Simulation summary

| formula | symmetry | case | experiment | theory | remark | result |
|---|---|---|---|---|---|---|
| CuAg2 | P4/nmm, tetragonal | - | - | PET-MAD-S 1.6 (machine-learned potential) | - | volume 15.4 Å3/atom |
| In2MgSr2 | P4/mbm, tetragonal | (1 0 0)-oriented surface, 7.9 Å film | - | r2SCAN+D3(BJ) | - | D(E) averaged from about 0.2 eV below to about 0.2 eV above EF 0.727 states/eV per atom |
| SrH4N2 | I41/amd | - | formation enthalpy -83.2 kcal/mol (298 K) | DFT-LDA | doubtful: it includes the strain energy of another functional's geometry | ΔEf -0.90 eV/atom |
| Ga4Au3La2Mg | P-4m2, tetragonal | point defect Mg_i^×, 30-atom cell | - | DFT (PBEsol) | - | D(E) averaged from about 0.4 eV below to about 0.4 eV above EF 0.434 states/eV per atom |
| MgCd2Hg2S5 | I-4m2 | - | - | DFT (PBEsol) | - | ΔEf -0.62 eV/atom |
| ordered BeS0.5Se0.5 | P-4m2, tetragonal | point defect Te_S, 1 in 16 | - | hybrid DFT (HSE06) | - | ΔE_sub 1.81 eV |
| HfTi3C2 | P-3m1 | neutral Hf vacancy, 36-atom cell | - | r2SCAN+SOC | - | D(E) averaged from about 0.4 eV below to about 0.4 eV above EF 0.744 states/eV per atom |
| YNi4In | F-43m | neutral In vacancy, 24-atom cell | - | r2SCAN+rVV10 | - | D(E) averaged from about 0.4 eV below to about 0.4 eV above EF 0.780 states/eV per atom |
| ReMoS3Se | Pmm2, orthorhombic | - | - | DFT (r2SCAN) | - | D(E) averaged from about 0.4 eV below to about 0.4 eV above EF 0.476 states/eV per atom |
| Au3Sb2 | R-3m, rhombohedral | point defect Pb_Sb, 1 in 14 | - | hybrid DFT (HSE06) | - | ΔE_sub -0.13 eV |
| MgSc3Zn | Cmcm | - | - | PET-OMat-S (machine-learned potential) | - | B0 55 GPa |
| InCuPdTi | F-43m, cubic | point defect Ti_Pd^×, 32-atom cell, from the pure elements | - | PET-OMAD-S (machine-learned potential) | - | formation energy 1.83 eV |